Calculated properties

We ran PET-OMat-S+D3(BJ) (machine-learned potential) on In4GaP5 (Cm) and found that its formation energy per atom is -0.22 eV per atom.
When BaMnCu9P4 (C2/m) is calculated with GGA-PBE, the largest local spin magnetic moment μ_spin is 3.170 μB.
We ran rigid-ion Morse (force field) on Ba2ZrSnO6 (P4/mmm) and found that its bulk modulus is 166 GPa.
When CsLaCl4 (R-3m) is calculated with optB88-vdW, the computed smallest direct gap is 4.163 eV.
When GeSi2N4 (Pm) is calculated with GGA-PBEsol, the cell volume per atom is 11.1 Å3/atom.
We ran PW91 on AlAsO4 (P3221) and found that its computed smallest direct gap is 4.160 eV.
We ran GGA-PBEsol on LiBaAs (P-6m2) (+1.2% biaxial strain in the (0001) plane) and found that its cell volume per atom is 26.8 Å3/atom.
When BaSrHfSnO6 (F-43m) is calculated with LAK, the computed energy gap is 5.24 eV.